First-principles data

- F_O in amorphous In-Ga-Zn-O (In:Ga:Zn = 1:1:4), O site originally coordinated by Ga (1.86 Å), Zn (2.06 Å) and In (2.09 Å): HSE06 (remark: a learned potential made the glass; not checked against measurements; one site in one model; may include the glass's own relaxation; includes a lasting rearrangement of the glass) transition level below conduction band (+1/-1) -1.02 eV
- a-In–Ga–Zn–O with cation ratio In:Ga:Zn = 1:1:2, O atom (bonded to 2 In, 1 Ga and 1 Zn; 2.65 Å from the defect) at interstitial H (charge -1; as H on metal; nearest metals Zn at 1.5 Å, In at 2.0 Å, In at 3.3 Å, Zn at 3.6 Å and In at 3.7 Å): LAK on r2SCAN geometries (remark: such values missed their lab check; a learned potential made the glass; usually not the lowest form at this charge; includes a lasting rearrangement of the glass) quadrupole coupling C_Q of ¹⁷O 3.29 MHz
- one Ge-for-Si substitution 0.6 Å deep in C54-type TiSi2(111) with Si termination, lattice constants ordered a < b < c: rev-vdW-DF2 (remark: this method missed its lab check on pure metals; the clean surface is partly reconstructed) substitution energy (Ge taken from solid Ge, Si returned to solid Si) -0.12 eV, segregation energy (from the like site 4.4 Å deep, negative if this site is favored) -0.41 eV
- the gas-phase dissociative electron attachment e⁻ + GaCl2Br → GaClBr⁻ + Cl: CCSD(T)//ωB97X-D3(BJ) (remark: not checked against measurements) thermochemical threshold energy at 0 K 0.99 eV
- amorphous InGaZnO4, O atom (bonded to 1 In and 3 Zn; 2.92 Å from the defect) at an O vacancy (charge 0; the missing O was bonded to 2 Ga and 1 Zn; nearest metals Ga at 1.6 Å, Zn at 1.6 Å, Ga at 1.7 Å, Zn at 3.1 Å and In at 3.3 Å): HSE06 on r2SCAN geometries (remark: such values missed their lab check; a learned potential made the glass) quadrupole coupling C_Q of ¹⁷O -2.03 MHz
- a-In–Ga–Zn–O with cation ratio In:Ga:Zn = 2:1:3, O atom (bonded to 2 In and 1 Ga; 3.91 Å from the defect) at interstitial H (charge -1; as H on metal; nearest metals Zn at 1.7 Å, In at 2.0 Å, Zn at 3.0 Å, In at 3.0 Å and Zn at 3.5 Å): r2SCAN (remark: not checked against measurements; a learned potential made the glass; usually not the lowest form at this charge; without the cell's charged background, about 0.2 eV higher per unit of positive charge; with the core hole its sign may differ) initial-state O 1s binding-energy shift (relative to its element's mean in the defect-free film) -0.25 eV, initial-state O 1s binding-energy shift (relative to the same atom without the defect) 0.03 eV
- adatom on Ru(0001), reaction RuCl2* + PMe3(g) → RuCl2(PMe3)* at the added Ru atom (originally bonded to 3 Ru), simulation cell with a 1.57 nm² cross-section parallel to the surface: rev-vdW-DF2//r2SCAN+rVV10 (remark: not checked against measurements; a state may be metastable; its electronic state is in doubt) reaction energy of the ligand's uptake -1.64 eV
- MgO (space group Fm-3m), Ge migration by the interstitial mechanism, path: the lowest for long-range travel within one plane, charge 0: r2SCAN (remark: not checked against measurements) migration barrier 0.39 eV, migration volume (positive if pressure raises the barrier) 1.5 Å³, slope of the migration barrier with tensile biaxial strain in the (001) plane (minimum over orientations) -172 meV/%, slope of the migration barrier with tensile biaxial strain in the (001) plane (maximum over orientations) 53 meV/%, slope of the migration barrier with tensile strain under uniaxial stress along [110] (minimum over orientations) -113 meV/%, slope of the migration barrier with tensile strain under uniaxial stress along [110] (maximum over orientations) 120 meV/%
- bare (110) face of tungsten, H2O adsorbed on a full inhibitor layer of hexamethyldisilazane (bound by SiMe3(NHSiMe3) → Si2C6H18N* + ½ H2; 2.0 per nm²), 1.48 nm² surface unit cell, gas-phase pressure of 10 Pa: transition-state theory on rev-vdW-DF2//r2SCAN+rVV10 (remark: r2SCAN+rVV10 missed its lab check on layers' densities and losses; includes a rearrangement of the surface; some of the layer's molecules broke further as it was packed) log10 of the equilibrium fractional coverage by the intact molecule, ignoring reactions (250 °C) -7.4
- OH-terminated α-cristobalite SiO2(101) with 4.9 OH nm⁻² as single silanols, reaction O-H* + SiHCl3 → O-SiCl3* + H2 (first ligand exchange), calculated in a cell of 1.63 square nanometers: transition-state theory on HSE06-D3(BJ)//r2SCAN+rVV10 with a ωB97M-V cluster correction (remark: r2SCAN+rVV10 missed its lab check on barriers) log10 of the rate of crossing the barrier in s⁻¹ (from the gas at 1 Torr, per free site, 100 °C) -13.6, log10 of the rate of crossing the barrier in s⁻¹ (from the gas at 1 Torr, per free site, 200 °C) -10.6, log10 of the rate of crossing the barrier in s⁻¹ (from the gas at 1 Torr, per free site, 300 °C) -8.6, log10 of the rate of crossing the barrier in s⁻¹ (from the gas at 1 Torr, per free site, 400 °C) -7.2, log10 of the rate constant of crossing the barrier in s⁻¹ (from the adsorbed state, 100 °C) -8.5, log10 of the rate constant of crossing the barrier in s⁻¹ (from the adsorbed state, 200 °C) -4.3
- gas-phase reaction BiH2(OEt) → BiH2(OH) + C2H4: ωB97M-V//PBE0-D3(BJ) (remark: not checked against measurements) activation enthalpy at 298 K (one step) 253.9 kJ/mol, Gibbs energy of activation at 298 K and 1 bar (one step) 252 kJ/mol, Gibbs energy of activation at 500 K and 1 bar (one step) 250 kJ/mol, Gibbs energy of activation at 700 K and 1 bar (one step) 249 kJ/mol
- the reaction AlClI* → AlCl* + I* on Al/Sc-terminated Al3Sc(111): harmonic transition-state theory on rev-vdW-DF2 (remark: this method missed its lab check on barriers) log10 of the forward rate constant in s⁻¹ (200 °C) 12.2, log10 of the forward rate constant in s⁻¹ (300 °C) 12.3, log10 of the forward rate constant in s⁻¹ (400 °C) 12.3, log10 of the backward rate constant in s⁻¹ (300 °C, per site at unit coverages) 10.2
- YAG (YAG) (space group Ia-3d), Si substitutional on O (Si_{O}), at the chemical-potential limit giving the lowest formation energy, Δμ(Si) = -0.02 eV, Δμ(O) = -5.45 eV (elemental references): r2SCAN with HSE06 band edges (remark: not checked against measurements) formation energy with Fermi level at valence band top (charge +2) -2.55 eV, formation energy with Fermi level at valence band top (charge +1) 1.96 eV, formation energy with Fermi level at valence band top (charge 0) 6.38 eV, formation energy with Fermi level at valence band top (charge -1) 11.60 eV, formation energy with Fermi level at valence band top (charge -2) 17.02 eV
- zinc oxide (ZnO), migration of the Na_{Zn}–V_{Zn} pair, path: the lowest for long-range travel within one plane, charge -3: PBEsol (remark: the pair may not be bound; a rival form or path lies close; not checked against measurements) lowest principal value of the saddle's elastic dipole less the ground state's orientation average (positive if it expands the crystal) -9.3 eV, middle principal value of the saddle's elastic dipole less the ground state's orientation average (positive if it expands the crystal) -3.0 eV, highest principal value of the saddle's elastic dipole less the ground state's orientation average (positive if it expands the crystal) -0.5 eV
- P in place of one Al atom in the top plane of the Al/Ni-terminated NiAl(110) surface: rev-vdW-DF2 height of P above the clean surface's top atoms -0.15 Å, displacement of P from the lattice site 0.15 Å, distance from P to the nearest Ni 2.38 Å, Bader charge of P -0.48 e, largest displacement of a host atom 0.12 Å
- the gas-phase ion-pair formation e⁻ + GaMe2(SiH3) → GaMe2⁺ + SiH3⁻ + e⁻: ωB97M-V//ωB97X-D3(BJ) (remark: not checked against measurements) thermochemical threshold energy at 0 K 7.40 eV
- nitrogen vacancy near the Al2O3/GaN(0001) interface, GaN side of interface 2, the N-face (000-1) of GaN facing Al2O3, 0.9 Å in, 1 Al and 3 Ga neighbours: r2SCAN (remark: one site in one model; not converged with the cell's size; the same calculation in HSE06 missed its lab check) effective correlation energy U (charge +2) -0.04 eV
- gas-phase reaction NbCl4 → NbCl3 + Cl: a collision-limit estimate on r2SCAN-D4//PBE0-D3(BJ) with Lindemann falloff (remark: not checked against measurements) log10 of an upper bound on the rate constant in s⁻¹ (300 °C, in 100 Pa of N2) -21.0
- CH3C* → CH3* + C* on Cu(111): rev-vdW-DF2 (remark: not checked against measurements) reaction energy (each species adsorbed separately) 1.87 eV
- MoOCl4/Mo3Si(110) (Si-terminated): r2SCAN+rVV10//rev-vdW-DF2 (remark: the same calculation in rev-vdW-DF2 missed its lab check) adsorption energy (negative if bound) -3.67 eV, formation energy (against Mo(s), HCl(g), H2O(g) and H2(g)) -4.36 eV
- 3C-SiC (space group F-43m) with 1.56% of the Si atoms replaced by Sb (7.6×10²⁰ cm⁻³), host at its undoped r2SCAN lattice constants, with an ordered array of neutral impurities: r2SCAN (remark: not checked against measurements) mean linear lattice strain if the cell were freed 0.219 %, linear lattice strain per dopant density 2.90 Å³, calculated change in the band gap from the dopants' lattice strain alone 0.004 eV
- amorphous In-Ga-Zn oxide (In:Ga:Zn = 1:2:1), O atom (bonded to 3 Ga; 2.49 Å from the defect) at interstitial H (charge -1; as a hydroxyl; nearest metals Ga at 2.5 Å, Ga at 2.6 Å, Ga at 2.9 Å, Ga at 3.0 Å and Zn at 3.2 Å): LAK on r2SCAN geometries (remark: such values missed their lab check; a learned potential made the glass; metals trap two of the electrons, and in HSE06 such forms are almost never as stable as charge +1) quadrupole coupling C_Q of ¹⁷O 4.80 MHz
- β-Si3N4(0001) with surface group densities of 6.0 nm⁻² (OH) and 6.0 nm⁻² (NH), reaction Mo(C6H6)2 → Mo(C6H6)* + C6H6, cell footprint 1.50 nm²: HSE06-D3(BJ)//r2SCAN+rVV10 (remark: r2SCAN+rVV10 missed its lab check on barriers; a lower path may exist; a structure isn't fully relaxed; from a constrained structure, not a true saddle; the slab has a lower form) transition-state energy (relative to the separated reactants) 2.11 eV
- gas-phase oxidative addition Ru(cymene) + SiH4 → RuH(cymene)(SiH3), cymene: p-cymene: ωB97X-D3(BJ) Si-H distance (reacting bond in the second reactant) 1.48 Å, Si-H Mayer bond order (reacting bond in the second reactant) 0.96, Hirshfeld charge on the Si in the second reactant 0.29 e
- gas-phase dissociation Ni(CO)(CNMe)⁻ → Ni(CO)⁻ + CNMe, CNMe: methyl isocyanide: ωB97M-V//ωB97X-D3(BJ) (remark: not checked against measurements) dissociation energy at 0 K 1.80 eV
- gaseous ZrF3, name: zirconium trifluoride: CCSD(T)//ωB97X-D3(BJ) (remark: not checked against measurements) adiabatic ionization energy 7.93 eV, vertical electron affinity 1.09 eV, adiabatic electron affinity 1.12 eV, anion vertical detachment energy 1.18 eV
- the reaction MoOCl2* → MoOCl* + Cl* on Mo/Si-terminated tetragonal MoSi2(110): rev-vdW-DF2 (remark: this method missed its lab check; the saddle has no imaginary mode on a rigid slab) activation barrier from the adsorbed reactant 0.16 eV
- hafnium oxide (HfO2) (space group Pca21), H diffusing interstitially, path: the lowest for long-range travel along one line, charge +1: HSE06 (remark: not checked against measurements) migration barrier 0.83 eV
- gas-phase dissociative ionization e⁻ + InCl(NMe3) → In(NMe3) + Cl⁺ + 2 e⁻: B2GP-PLYP-D3(BJ)//ωB97X-D3(BJ) (remark: not checked against measurements) thermochemical threshold energy at 0 K 17.47 eV
- SnF4(001), reaction Sn* + 4 F* + 2 HCl(g) → Sn vacancy + SnF2Cl2(g) + 2 HF(g) at a top Sn atom (originally bonded to 6 F), simulation cell with a 1.65 nm² cross-section parallel to the surface: HSE06-D3(BJ)//r2SCAN+rVV10 (remark: r2SCAN+rVV10 missed its lab check on which materials etch) overall reaction energy per atom removed 3.08 eV
- conversion of adsorbed RhCl3 and adsorbed zinc into adsorbed RhCl2 and adsorbed ZnCl on Rh(111): r2SCAN+rVV10//rev-vdW-DF2 (remark: this method puts whole depositions too far uphill; the slab's lower magnetic state isn't used) reaction energy (each species adsorbed separately) -0.19 eV
- amorphous Ga-Zn mixed oxide with a molar Ga-to-Zn ratio of 1:2, O atom (bonded to 4 Zn at 1.91 to 2.03 Å), defect-free, melt-quenched sample 2: r2SCAN (remark: such values missed their lab check; a learned potential made the glass) quadrupole coupling C_Q of ¹⁷O 1.28 MHz, field-gradient asymmetry η 0.87